DFT results

Compound; Symmetry; System; Method; IP [eV]
SnCdCu2Te3Se; Cm; (001)-oriented surface, terminated by half a plane of Cu over 2 Te, from the bulk band edges; hybrid DFT (HSE06); 4.86
Bi2CsBr7; P-1; (001)-oriented surface, terminated by Br over Br and Bi, from the bulk band edges; r2SCAN+rVV10; 6.87